DFT results

* PdSi (Pm-3m), at 1.5 GPa: PBE computed E_gap 0.00 eV [experiment: PdSi (B31, Pnma) at ambient pressure: band gap = 0 eV (a metal, no gap)]
* Ti-Mo compound TiMo (Cmmm, no. 65), +0.5% uniaxial strain along [010]: PBE average volume per atom 16.0 Å³ per atom
* Ca2IrMnO6 (calcium iridium manganese oxide) (P2_1/c, no. 14): PBE+U ΔHf -2.33 eV/atom
* ordered Sn0.5Si0.5O2 (P2, no. 3), +2% uniaxial strain along [010]: PBEsol computed E_gap 2.18 eV